Computed values

r2SCAN meta-GGA run on (20-21)-oriented 2H-CaGe2 surface finished: surface energy = 0.86 J/m2
r2SCAN meta-GGA run on Y3IrO6 (space group R-3) finished: depth of the self-trapped hole's level = 1.37 eV, hole self-trapping energy = 0.64 eV
r2SCAN meta-GGA run on Nb2Co3Ge (space group P63/mmc), (10-12) surface finished: work function = 3.89 eV
r2SCAN+rVV10 run on (010)-oriented Cd3TeSe2 surface (space group Cc, monoclinic) finished: surface energy = 0.41 J/m2
HSE06 hybrid DFT run on SnSe2 (space group P21/c) finished: computed band gap = 2.33 eV; vs observed: SnSe2 (P-3m1): band gap 1.0 eV (n-type)
HSE06 hybrid DFT run on SrSnS3 (space group Pnma, orthorhombic) finished: computed least direct gap = 1.89 eV
r2SCAN+rVV10 run on (100)-oriented NiCrTe2 surface (space group P21/c, monoclinic) finished: surface energy = 0.19 J/m2
r2SCAN meta-GGA run on (21-30)-oriented Re3Pd surface (space group P63/mmc, hexagonal) finished: work function = 4.63 eV
the study of doping limits (r2SCAN+rVV10, against HSE06's band edges) run on Bi4As2S3 (space group P-3m1, trigonal) finished: n-type doping limit below the conduction-band bottom = 0.13 eV, p-type doping limit above the valence-band top = 0.84 eV
r2SCAN meta-GGA run on (0001)-oriented YIr3 surface (space group R-3m, rhombohedral) (remark: on (0001), next to Ir and Y) finished: energy of H2's fragments side by side in r2SCAN = -2.16 eV
r2SCAN meta-GGA run on (111)-oriented CoAl2 surface (space group Fd-3m, cubic), no spin finished: work function = 3.73 eV
r2SCAN, against HSE06's band edges run on Cu3PSe2S2 (space group Pmn21, orthorhombic), Ru dopant on a Cu site finished: defect's donor level, below the conduction-band bottom = 0.90 eV, defect's acceptor level, above the valence-band top = 1.29 eV, defect's deepest level, from the nearer band edge = 0.67 eV
r2SCAN meta-GGA run on PtAl7W12O48 (space group P1) finished: volume = 15.5 Å³/atom
HSE06 hybrid DFT run on La3NbO7 (space group Cmcm) finished: computed least direct gap = 4.60 eV, density = 6.30 g/cm³, energy above competing phases = 6 meV/atom
r2SCAN meta-GGA run on Th4Pd15Tl (space group P4/mmm, tetragonal) finished: formation energy = -0.83 eV/atom
r2SCAN+rVV10 run on Eu2Te5 (space group Cmcm, orthorhombic) finished: barrier to sliding = 3.27 meV/Å², barrier to sliding, at the harder gap if there are two = 3.27 meV/Å²
r2SCAN meta-GGA run on CePd2Si2 (space group I4/mmm, tetragonal) finished: density = 7.66 g/cm³, energy above competing phases = -51 meV/atom, cohesive energy = 5.24 eV/atom, states at Fermi level = 0.63 per eV per atom
r2SCAN meta-GGA run on (11-20)-oriented Mn3Fe2 surface (space group R-3m, rhombohedral) finished: surface energy = 1.77 J/m2
r2SCAN meta-GGA run on BaSe2S (space group P-421m, tetragonal) finished: formation energy = -1.21 eV/atom
r2SCAN+U run on PbTi2O5 (space group Pmmn) finished: mass that the first step gives off as O2 = 1.7 %
r2SCAN meta-GGA run on Ca2MgTeO6 (space group C2/m, monoclinic) finished: net magnetic moment = 0.00 μB/atom
r2SCAN meta-GGA run on DyCu3S3 (space group R-3), temperature: 300, doping: 20 finished: conductivity mass with 10²⁰ electrons per cm³ at 300 K = 0.82 mₑ, complexity factor with 10²⁰ electrons per cm³ at 300 K = 3.6, peak power factor with electrons at 300 K for 10 fs = 13.8 μW/(cm K²), peak power factor with electrons at 300 K for 10 fs along the best axis = 14.7 μW/(cm K²), ratio of the best axis's peak power factor with electrons at 300 K to the worst axis's at that doping = 1.2, conductivity mass with 10²⁰ holes per cm³ at 300 K = 0.72 mₑ
r2SCAN meta-GGA run on (01-15)-oriented Ni3Ir2 surface (space group R-3m, rhombohedral) finished: surface energy = 2.18 J/m2
r2SCAN+rVV10 run on Li2FeW2O8 (space group P-1, triclinic) finished: formation energy = -2.29 eV/atom